Formula	System	Method	Shortest bond from adsorbate Hf to surface Ru [Å]
Hf(OMe)4 adsorbed on bare Ru(0001)	undissociated, 0.99 molecules/nm²	rev-vdW-DF2	2.61